{"formula": "orthorhombic ZnCd3Te2Se2", "sg": "#42", "xc": "r2SCAN", "volume per atom [A^3/atom]": 30.2}